Calculated properties

At the CCSD(T)//ωB97X-D3(BJ) level, the gas-phase protolysis SiH3N(CH3)2 + HN(CH3)2 → SiH2(N(CH3)2)2 + H2 shows an enthalpy of reaction at 298 K of -61.4 kJ/mol.
At the ωB97M-V//ωB97X-D3(BJ) level, MoHF$_{5}$ + H$_{2}$ → MoH$_{2}$F$_{4}$ + HF (gas-phase protonolysis) (remark: this method missed its lab check on transition metals' reaction enthalpies; a species has a lower, rearranged form) shows an enthalpy of reaction at 298 K of 35.2 kJ/mol, a molar Gibbs energy change on reaction at 100 °C and a pressure of 1 bar of 25.1 kJ/mol, a molar Gibbs energy change on reaction at 200 °C and a pressure of 1 bar of 22.5 kJ/mol, a molar Gibbs energy change on reaction at 300 °C and a pressure of 1 bar of 20.0 kJ/mol and a molar Gibbs energy change on reaction at 400 °C and a pressure of 1 bar of 17.6 kJ/mol.
According to PBE0-D3(BJ)//ωB97X-D3(BJ), the gas-phase abstraction Ni(EtCp)2 + OH → Ni(cyclo[C(CH2CH2)CHCHCHCH])(EtCp) + H2O (remark: the same calculation in ωB97M-V missed its lab check on transition metals' reaction enthalpies) has an enthalpy of reaction at 298 K of -72.0 kJ/mol.
According to PBE0-D3(BJ)//ωB97X-D3(BJ), the bimolecular gas-phase insertion step GeH$_{2}$ + TiCl$_{4}$ → Ti(GeH$_{2}$Cl)Cl$_{3}$ (remark: the same calculation in ωB97M-V missed its lab check on transition metals' reaction enthalpies; the bond is only partly broken in the product) has an enthalpy of reaction at 298 K of -106.8 kJ/mol.
According to PBE0-D3(BJ)//ωB97X-D3(BJ), the homogeneous gas reaction in which Nb(CH$_{3}$O)$_{5}$ and Zn(C$_{2}$H$_{5}$)$_{2}$ swap ligands to yield Nb(C$_{2}$H$_{5}$)(CH$_{3}$O)$_{4}$ and Zn(C$_{2}$H$_{5}$)(CH$_{3}$O) (remark: not checked against measurements) has an enthalpy of reaction at 298 K of 66.2 kJ/mol.
At the PBE0-D3(BJ)//ωB97X-D3(BJ) level, the gas-phase abstraction Ru(EtCp)2 + F → Ru(cyclo[C(CHCH3)CHCHCHCH])(EtCp) + HF (remark: the same calculation in ωB97M-V missed its lab check on transition metals' reaction enthalpies) shows an enthalpy of reaction at 298 K of -188.4 kJ/mol.
At the ωB97M-V//ωB97X-D3(BJ) level, NbF$_{4}$I + HI → NbF$_{3}$I$_{2}$ + HF (gas-phase protonolysis) (remark: this method missed its lab check on transition metals' reaction enthalpies) shows an enthalpy of reaction at 298 K of 45.3 kJ/mol, a molar Gibbs energy change on reaction at 100 °C and a pressure of 1 bar of 47.9 kJ/mol, a molar Gibbs energy change on reaction at 200 °C and a pressure of 1 bar of 48.8 kJ/mol, a molar Gibbs energy change on reaction at 300 °C and a pressure of 1 bar of 49.7 kJ/mol and a molar Gibbs energy change on reaction at 400 °C and a pressure of 1 bar of 50.5 kJ/mol.
At the CCSD(T)//ωB97X-D3(BJ) level, the homogeneous gas reaction in which TiHCl$_{3}$ and BH$_{3}$ swap ligands to yield TiH$_{2}$Cl$_{2}$ and BH$_{2}$Cl (remark: not checked against measurements) shows an enthalpy of reaction at 298 K of 104.8 kJ/mol.
At the r2SCAN-D4//ωB97X-D3(BJ) level, the gas-phase protolysis Ru(acac)2(CO)2 + CH3CH(CH3)OH → Ru(CH3CH(CH3)O)(acac)(CO)2 + Hacac (Hacac: acetylacetone (enol), acac: acetylacetonate) (remark: the same calculation in ωB97M-V missed its lab check on transition metals' reaction enthalpies) shows an enthalpy of reaction at 298 K of 125.8 kJ/mol.
At the ωB97M-V//ωB97X-D3(BJ) level, the gas-phase silylation Sb(N(CH3)2)3 + Si2H6 → Sb(N(CH3)2)2(SiH3) + SiH3N(CH3)2 (remark: not checked against measurements) shows an enthalpy of reaction at 298 K of -48.0 kJ/mol, a molar Gibbs energy change on reaction at 100 °C and a pressure of 1 bar of -59.6 kJ/mol, a molar Gibbs energy change on reaction at 200 °C and a pressure of 1 bar of -62.6 kJ/mol, a molar Gibbs energy change on reaction at 300 °C and a pressure of 1 bar of -65.5 kJ/mol and a molar Gibbs energy change on reaction at 400 °C and a pressure of 1 bar of -68.4 kJ/mol.
According to r2SCAN-D4//ωB97X-D3(BJ), the gas-phase oxidative addition WCp2 + HI → WHCp2I (remark: the same calculation in ωB97M-V missed its lab check on transition metals' reaction enthalpies; strong spin-orbit coupling is left out) has an enthalpy of reaction at 298 K of -237.4 kJ/mol.
According to PW6B95-D3(BJ)//ωB97X-D3(BJ), the gas-phase protolysis Sc(N(CH3)2)3 + CH3OH → Sc(N(CH3)2)2(CH3O) + HN(CH3)2 (remark: the same calculation in ωB97M-V missed its lab check on transition metals' reaction enthalpies) has an enthalpy of reaction at 298 K of -81.8 kJ/mol.